Computed values

Calculations on the (1 0 0) monoclinic TaAs₂ surface [C2/m, #12] (16.2 Å film) with r2SCAN meta-GGA yield a mean distance to the nearest neighbour of 2.603 Å, a distance between the film's outermost nuclei of 14.87 Å and a shortest distance between two atoms of 2.449 Å. With GGA-PBE, we obtain for a 2D sheet of Ga₆Te₂SeS₃ (remark: doubtful) an electron affinity of 4.45 eV.